First-principles data

We ran DFT-PBEsol on WPtNi2 [I-4m2] and found that its min. optical phonon freq. at Γ (imag. as negative) is 144.5 cm⁻¹.